First-principles data

Task: estimate the r²SCAN+rVV10 result for a surface Ir atom (bonded to O and 9 Ir, and to O of the adsorbate; 1.1 Å below the adsorbate-free surface's top heavy atom) beside intact adsorbed RuO4 on (2×2) phase of fcc-site O on Ir(111) at 1/4 ML coverage (adsorbed at an areal density of 0.98/nm²) (remark: a bond of the surface opens).
Answer: Ir–O bond length 2.06 Å, lower end of the Ir–Ir bond-length range 2.60 Å, longest Ir-Ir bond distance 2.97 Å and d(Ir–O_ads) 2.02 Å